According to r2SCAN ΔSCF on r2SCAN+rVV10 geometries, an N atom (in C6H16NSi; bonded to 2 C and Si) of reacted SiH3(NiPr2) (split into C6H16FNSi (with F from the slab, with no bond to the surface) and H (on Si)) on Si(100)-(2×1), with one F on each dimer atom (coverage 0.85 per nm²) (remark: not checked against measurements; other products may be lower) has a core-level N 1s binding-energy shift (relative to N bonded to 2 C and Si in gaseous SiH3(NiPr2)) of 0.14 eV, an initial-state part of the N 1s shift (relative to N bonded to 2 C and Si in gaseous SiH3(NiPr2)) of 1.20 eV and a final-state (screening) part of the N 1s shift (relative to N bonded to 2 C and Si in gaseous SiH3(NiPr2)) of -1.06 eV. According to HSE06 ΔSCF, an N atom (bonded to 4 Si at 1.84 to 1.88 Å; 1.8 Å from the defect's centre; 2.9 Å into the amorphous Si2N2O from the interface) at a Si dangling bond (backed by two N and one O) (charge +1; 3.6 Å into the amorphous Si2N2O from the interface) in a stack of Si₂N₂O on (001) silicon (remark: atoms' shifts narrowly missed their lab check; one small model of the interface) has a core-level N 1s binding-energy shift (relative to the mean line inside the amorphous Si2N2O without the defect) of 1.87 eV. At the PBEsol ΔSCF on r2SCAN+rVV10 geometries level, an N atom (bonded to 2 C and Si, and to Ga of the surface) of intact adsorbed SiMe3(NMe2) on bare GaN (101̄0) substrate (coverage 1.01 per nm²) (remark: not checked against measurements; at best metastable, as a reacted form is lower) shows a core-level N 1s binding-energy shift (relative to N bonded to 2 C and Si in gaseous SiMe3(NMe2)) of 0.96 eV. At the PBEsol ΔSCF on r2SCAN+rVV10 geometries level, an N atom (in C6H18N3Ti; bonded to 2 C and Ti; one of 3 alike) of the adsorbed product of the step Si-H* + Ti(NMe2)4 → Si-Ti(NMe2)3* + HNMe2 on Si₀.₅Ge₀.₅(100)-(2×1):H with one H per dimer atom (coverage 0.82 per nm²) (remark: not checked against measurements; one random arrangement of the alloy; the product may have lower forms) shows a core-level N 1s binding-energy shift (relative to N bonded to 2 C and Ti in gaseous Ti(NMe2)4) of 0.04 eV. At the RPBE ΔSCF on r2SCAN+rVV10 geometries level, an N atom (in C6H14N; bonded to 2 C, and to 2 W of the surface) of the adsorbed product of the step SiH3(NiPr2) → SiH3* + NiPr2* on bare W(110) surface (coverage 0.88 per nm²) (remark: not checked against measurements; the product may have lower forms) shows a core-level N 1s binding-energy shift (relative to N bonded to 2 C and Si in gaseous SiH3(NiPr2), after adding the adsorbate-free surface's work function) of -0.53 eV. According to HSE06 ΔSCF on r2SCAN+rVV10 geometries, an N atom (in H3N2; bonded to 2 H and N; accepting an H bond from O, donating an H bond to O) of the adsorbed product of the step OH* + N2H4 → NHNH2* + H2O on rutile SnO₂(110) hydroxylated to 4.7 terminal OH and 4.7 bridging OH per nm² (coverage 0.78 per nm²) (remark: not checked against measurements; the product may have lower forms) has a core-level N 1s binding-energy shift (relative to N bonded to 2 H and N in gaseous N2H4) of -0.22 eV. According to HSE06 ΔSCF, an N atom (bonded to 2 Al at 1.83 to 1.84 Å and 2 Ga at 1.91 to 2.20 Å; 2.5 Å from the defect's centre; 1.5 Å into the Al0.25Ga0.75N from the interface at the N face (000-1) of Al0.25Ga0.75N) at an N vacancy (charge -1; 3.3 Å into the Al0.25Ga0.75N from the interface at the N face (000-1) of Al0.25Ga0.75N) in a stack of Si3N4 on the polar faces of Al0.25Ga0.75N (remark: atoms' shifts narrowly missed their lab check; one small model of the interface) has a core-level N 1s binding-energy shift (relative to the same atom without the defect) of -1.94 eV. At the RPBE ΔSCF on r2SCAN+rVV10 geometries level, an N atom (in C11H24HfN3, which has no bond to the surface; bonded to H, 2 C and Hf) of reacted HfCp(NMe2)3 (turned into C11H24HfN3 (with H from the slab, with no bond to the surface)) on (0001) surface of ruthenium with every fcc hollow occupied by one hydrogen atom (coverage 0.99 per nm²) (remark: not checked against measurements; other products may be lower; the hole is probably overscreened in this small cell; a charge-transfer final state, so the main line may lie higher) shows a core-level N 1s binding-energy shift (relative to N bonded to 2 C and Hf in gaseous HfCp(NMe2)3, a mean over 3 such atoms, after adding the adsorbate-free surface's work function) of 2.91 eV. At the r2SCAN ΔSCF on r2SCAN+rVV10 geometries level, an N atom (in C4H12N2Zr; bonded to 2 C and Zr, and to Ga of the surface) of the adsorbed product of the step O-H* + O-Zr(NMe2)3* → (O)2Zr(NMe2)2* + HNMe2 (earlier: Zr(NMe2)4 binds at O-H and loses NMe2 as HNMe2) on amorphous InGaZnO₄ with a surface OH density of 6.9 nm⁻² (coverage 0.86 per nm²) (remark: not checked against measurements; one small patch, and a learned potential made the glass; the surface is metastable, as it has a lower form; the product may have lower forms) shows a core-level N 1s binding-energy shift (relative to N bonded to 2 C and Zr in gaseous Zr(NMe2)4) of 0.31 eV, an initial-state part of the N 1s shift (relative to N bonded to 2 C and Zr in gaseous Zr(NMe2)4) of 1.19 eV and a final-state (screening) part of the N 1s shift (relative to N bonded to 2 C and Zr in gaseous Zr(NMe2)4) of -0.88 eV. At the RPBE ΔSCF on r2SCAN+rVV10 geometries level, an N atom (bonded to 2 C and Hf, and to Pd of the surface; one of 2 alike) of intact adsorbed Hf(NMe2)4 on bare Pd(111) surface (coverage 0.95 per nm²) (remark: not checked against measurements) shows a core-level N 1s binding-energy shift (relative to N bonded to 2 C and Hf in gaseous Hf(NMe2)4, after adding the adsorbate-free surface's work function) of -0.05 eV. According to HSE06 ΔSCF on r2SCAN+rVV10 geometries, an N atom (in C2H6N; bonded to 2 C, and to Si of the surface) of reacted Hf(NMe2)4 (split into C6H17HfN3 (on N and Si), H (on N) and C2H6N (on Si)) on β-Si₃N₄ (101̄0) surface without adsorbates (coverage 0.76 per nm²) (remark: not checked against measurements; other products may be lower) has a core-level N 1s binding-energy shift (relative to N bonded to 2 C and Hf in gaseous Hf(NMe2)4) of 1.72 eV. At the PBEsol ΔSCF on r2SCAN+rVV10 geometries level, an N atom (in C9H24N3Ti; bonded to 2 C and Ti; one of 3 alike) of the adsorbed product of the step O-H* + Ti(NEtMe)4 → O-Ti(NEtMe)3* + HNEtMe on hydroxylated anatase TiO2(001), with 4.7 terminal OH per nm² (coverage 0.78 per nm²) (remark: not checked against measurements; the real surface's full reconstruction is left out; the product may have lower forms) shows a core-level N 1s binding-energy shift (relative to N bonded to 2 C and Ti in gaseous Ti(NEtMe)4) of 0.19 eV. According to r2SCAN ΔSCF on r2SCAN+rVV10 geometries, an N atom (bonded to 2 C and Sn; one of 2 alike) of intact adsorbed Sn(NMe2)4 on OH-terminated m-ZrO₂(1̄11) (4.5 bridging OH nm⁻²) (coverage 0.75 per nm²) (remark: not checked against measurements; a bond of the surface opens) has a core-level N 1s binding-energy shift (relative to N bonded to 2 C and Sn in gaseous Sn(NMe2)4) of -1.30 eV, an initial-state part of the N 1s shift (relative to N bonded to 2 C and Sn in gaseous Sn(NMe2)4) of -0.41 eV and a final-state (screening) part of the N 1s shift (relative to N bonded to 2 C and Sn in gaseous Sn(NMe2)4) of -0.89 eV. At the r2SCAN ΔSCF on r2SCAN+rVV10 geometries level, an N atom (bonded to 2 C, and to Al of the surface) of intact adsorbed pyridine on hydroxylated α-Al2O3(1-102), with 4.1 terminal OH and 4.1 bridging OH per nm² (coverage 0.82 per nm²) (remark: not checked against measurements) shows a core-level N 1s binding-energy shift (relative to N bonded to 2 C in gaseous pyridine) of 0.07 eV, an initial-state part of the N 1s shift (relative to N bonded to 2 C in gaseous pyridine) of 1.31 eV and a final-state (screening) part of the N 1s shift (relative to N bonded to 2 C in gaseous pyridine) of -1.24 eV. At the HSE06 ΔSCF level, an N atom (bonded to 3 Si at 1.71 to 1.83 Å; 4.8 Å from the defect's centre; 5.3 Å into the amorphous Si3N4 from the interface at the N face (000-1) of GaN) at an N vacancy (charge -1; 5.1 Å into the amorphous Si3N4 from the interface at the Ga face (0001) of GaN) in a stack of Si₃N₄ on the polar planes of GaN (remark: atoms' shifts narrowly missed their lab check; one small model of the interface; includes a wider rearrangement of the stack; atoms move off their sites; a lower structure may be missing) shows a core-level N 1s binding-energy shift (relative to the same atom without the defect) of -0.46 eV. At the r2SCAN ΔSCF level, a Be substitutional on Al complexed with a Ti substitutional on Al in AlN (charge 0, atom: N with 1 Ti at 1.88 Å, 2 Al at 1.89 Å and 1 Be at 1.93 Å, 1.9 Å from the defect) (remark: such values missed their lab check) shows a core-level N 1s binding-energy shift (relative to the perfect crystal) of -0.18 eV, an initial-state part of the N 1s shift (relative to the perfect crystal) of 0.23 eV and a final-state (screening) part of the N 1s shift (relative to the perfect crystal) of -0.41 eV. At the PBEsol ΔSCF on r2SCAN+rVV10 geometries level, an N atom (in C4H12N2Sb; bonded to 2 C and Sb, and to Hf of the surface; one of 2 alike) of the adsorbed product of the step O-H* + Sb(NMe2)3 → O-Sb(NMe2)2* + HNMe2 on hydroxylated (1̄11) surface of monoclinic HfO₂ with 2.3 terminal and 2.3 bridging OH groups per nm² (coverage 0.76 per nm²) (remark: not checked against measurements; the product may have lower forms; less sure, as electrons probably drifted into a level that the hole pulls down) shows a core-level N 1s binding-energy shift (relative to N bonded to 2 C and Sb in gaseous Sb(NMe2)3) of 0.50 eV. According to r2SCAN ΔSCF on r2SCAN+rVV10 geometries, an N atom (bonded to 2 C and Mo) of intact adsorbed Mo(NtBu)2(NMe2)2 on amorphous SiO2 with 4.1 F per nm² (coverage 0.69 per nm²) (remark: not checked against measurements; one small patch, and a learned potential made the glass; the surface is metastable, as it has a lower form) has a core-level N 1s binding-energy shift (relative to N bonded to 2 C and Mo in gaseous Mo(NtBu)2(NMe2)2) of 0.88 eV, an initial-state part of the N 1s shift (relative to N bonded to 2 C and Mo in gaseous Mo(NtBu)2(NMe2)2) of 1.61 eV and a final-state (screening) part of the N 1s shift (relative to N bonded to 2 C and Mo in gaseous Mo(NtBu)2(NMe2)2) of -0.73 eV. At the r2SCAN ΔSCF on r2SCAN+rVV10 geometries level, an N atom (bonded to 3 Si, and to Zn of the surface) of intact adsorbed trisilylamine on (0001)-oriented wurtzite-phase ZnO, surface-hydroxylated to 5.6 bridging OH groups/nm² (coverage 0.92 per nm²) (remark: not checked against measurements; the slab has an unscreened polarization field; at best metastable, as a reacted form is lower; a bond of the surface opens) shows a core-level N 1s binding-energy shift (relative to N bonded to 3 Si in gaseous SiH3(NSi2H6)) of -2.78 eV, an initial-state part of the N 1s shift (relative to N bonded to 3 Si in gaseous SiH3(NSi2H6)) of -1.15 eV and a final-state (screening) part of the N 1s shift (relative to N bonded to 3 Si in gaseous SiH3(NSi2H6)) of -1.63 eV. At the PBEsol ΔSCF on HSE06 geometries level, an N atom (bonded to 4 Ga at 1.87 to 1.97 Å; 3.1 Å from the defect's centre; 1.7 Å into the GaN from the interface at the Ga face (0001) of GaN) at an N vacancy with added F (charge +2; 1.3 Å into the GaN from the interface at the Ga face (0001) of GaN) in a stack of Al2O3 on GaN(0001) (remark: atoms' shifts narrowly missed their lab check; one small model of the interface; the glass has partly ordered) shows a core-level N 1s binding-energy shift (relative to the mean line inside the GaN without the defect) of 0.83 eV, an initial-state part of the N 1s shift (relative to the mean line inside the GaN without the defect) of 0.69 eV and a final-state (screening) part of the N 1s shift (relative to the mean line inside the GaN without the defect) of 0.14 eV. At the HSE06 ΔSCF on r2SCAN+rVV10 geometries level, an N atom (in C8H25HfN4; bonded to H, 2 C and Hf) of reacted Hf(NMe2)4 (turned into C8H26HfN4O (with H2O from the slab, on Ge and O)) on Ge(100)-(2×1), with one OH and one H on each dimer, and every OH on the same side of the row (coverage 0.78 per nm²) (remark: not checked against measurements; other products may be lower) shows a core-level N 1s binding-energy shift (relative to N bonded to 2 C and Hf in gaseous Hf(NMe2)4) of 1.64 eV. According to r2SCAN ΔSCF on r2SCAN+rVV10 geometries, an N atom (bonded to 3 C, and to Si of the surface) of intact adsorbed NMe3 on clean NiSi(010) slab (Miller indices referred to the Pnma cell with b shortest) (coverage 0.89 per nm²) (remark: not checked against measurements; the thin slab distorts; the surface is metastable, as it has a lower form) has a core-level N 1s binding-energy shift (relative to N bonded to 3 C in gaseous NMe3, after adding the adsorbate-free surface's work function) of 1.09 eV, an initial-state part of the N 1s shift (relative to N bonded to 3 C in gaseous NMe3, after adding the adsorbate-free surface's work function) of 3.74 eV and a final-state (screening) part of the N 1s shift (relative to N bonded to 3 C in gaseous NMe3, after adding the adsorbate-free surface's work function) of -2.65 eV. At the HSE06 ΔSCF on r2SCAN geometries level, a N substitutional on O complexed with an O vacancy in rhombohedral LaAlO₃ (R3̄c) (charge -1, atom: N with 2 Al at 1.89 to 1.91 Å and 4 La at 2.51 to 2.71 Å, part of the defect) (remark: such values missed their lab check) shows a core-level N 1s binding-energy shift (relative to N on O's site at charge -1) of 0.09 eV. According to r2SCAN ΔSCF on HSE06 geometries, an N atom (bonded to 1 Al at 1.79 Å and 2 Ga at 1.84 to 1.85 Å; 0.0 Å from the defect's centre; 1.0 Å into the Al0.25Ga0.75N from the interface at the N face (000-1) of Al0.25Ga0.75N) at an N dangling bond (backed by two Ga and one Al) (charge -1; 1.0 Å into the Al0.25Ga0.75N from the interface at the N face (000-1) of Al0.25Ga0.75N) in a stack of SiO₂ on the polar planes of Al₀.₂₅Ga₀.₇₅N (remark: atoms' shifts narrowly missed their lab check; one small model of the interface) has a core-level N 1s binding-energy shift (relative to the same atom without the defect) of -2.84 eV. According to r2SCAN ΔSCF, an N atom (bonded to 1 N at 1.40 Å and 4 Ti at 1.99 to 2.13 Å; 2.5 Å from the defect's centre; 0.3 Å into the electrode from the electrode's outer plane) at interstitial O (2.3 Å into the electrode from the electrode's outer plane) in a stack of TiN(001)/monoclinic HfO₂(010)/TiN(001) capacitor (remark: atoms' shifts narrowly missed their lab check; one small model of the interface; the stack has a lower, rebuilt form; includes a wider rearrangement of the stack; atoms move off their sites) has a core-level N 1s binding-energy shift (relative to the same atom without the defect) of 0.97 eV. At the r2SCAN ΔSCF level, a N substitutional on C complexed with an O substitutional on C in 4H-SiC (P6₃mc) (4H polytype, charge -1, on the C site with 4 Si at 1.89 Å and the C site with 4 Si at 1.88 to 1.90 Å, atom: N with 3 Si at 1.74 to 1.79 Å, part of the defect) (remark: such values missed their lab check) shows a core-level N 1s binding-energy shift (relative to N on C's site at charge +1) of -2.47 eV, an initial-state part of the N 1s shift (relative to N on C's site at charge +1) of -2.73 eV and a final-state (screening) part of the N 1s shift (relative to N on C's site at charge +1) of 0.26 eV. At the r2SCAN ΔSCF level, a Mg substitutional on B complexed with a N vacancy in hexagonal BN (at the measured lattice, charge 0, atom: N with 2 B at 1.37 to 1.40 Å and 1 Mg at 1.90 Å, 1.9 Å from the defect) (remark: such values missed their lab check) shows a core-level N 1s binding-energy shift (relative to the perfect crystal) of -2.39 eV, an initial-state part of the N 1s shift (relative to the perfect crystal) of -2.30 eV and a final-state (screening) part of the N 1s shift (relative to the perfect crystal) of -0.09 eV. At the r2SCAN ΔSCF level, an N atom (bonded to 6 Ti at 2.09 to 2.14 Å; 3.1 Å from the defect's centre; 4.3 Å into the electrode from the electrode's outer plane) at an N vacancy (4.3 Å into the electrode from the electrode's outer plane) in a stack of monoclinic ZrO2(010) between TiN(001) electrodes with 5.5 more O per nm² (remark: atoms' shifts narrowly missed their lab check; one small model of the interface) shows a core-level N 1s binding-energy shift (relative to the same atom without the defect) of 0.13 eV. At the PBEsol ΔSCF on r2SCAN+rVV10 geometries level, an N atom (bonded to C and Mo, and to Cu of the surface) of intact adsorbed Mo(NtBu)2(NMe2)2 on bare Cu(111) surface (coverage 0.67 per nm²) (remark: not checked against measurements) shows a core-level N 1s binding-energy shift (relative to N bonded to C and Mo in gaseous Mo(NtBu)2(NMe2)2, after adding the adsorbate-free surface's work function) of 0.40 eV. At the RPBE ΔSCF on r2SCAN+rVV10 geometries level, an N atom (in C8H24N4Ta; bonded to 2 C and Ta, and to Si of the surface) of reacted Ta(NMe2)5 (split into C8H24N4Ta (on Co and Si) and C2H6N (on Si)) on CoSi₂(111) without adsorbates, its outer trilayer consisting of one Co plane between two Si planes (coverage 0.91 per nm²) (remark: not checked against measurements; other products may be lower) shows a core-level N 1s binding-energy shift (relative to N bonded to 2 C and Ta in gaseous Ta(NMe2)5, a mean over 5 such atoms, after adding the adsorbate-free surface's work function) of 1.00 eV. According to PBEsol ΔSCF on r2SCAN+rVV10 geometries, an N atom (in C6H6N; bonded to H and C, and to 2 La of the surface) of the adsorbed product of the step OH* + aniline → NHPh* + H2O on hydroxylated hexagonal La2O3(0001), with 10.0 OH per nm² (coverage 0.83 per nm²) (remark: not checked against measurements; one of several forms of this termination; the surface is metastable, as it has a lower form; the product may have lower forms; a little less sure, as it converged slowly) has a core-level N 1s binding-energy shift (relative to N bonded to 2 H and C in gaseous aniline) of -4.43 eV. At the PBEsol ΔSCF on HSE06 geometries level, an N atom (bonded to 4 Ga at 1.94 to 1.96 Å; 3.2 Å from the defect's centre; 4.2 Å into the GaN from the interface at the Ga face (0001) of GaN) at an N vacancy (charge 0; spin moment 1 μB; 4.2 Å into the GaN from the interface at the Ga face (0001) of GaN) in a stack of commensurately strained Al₀.₂₅Ga₀.₇₅N on (0001) GaN (remark: atoms' shifts narrowly missed their lab check; one small model of the interface; the alloy is an ordered stand-in; the mean of any spin-split line) shows a core-level N 1s binding-energy shift (relative to the mean line inside the GaN without the defect) of -0.11 eV.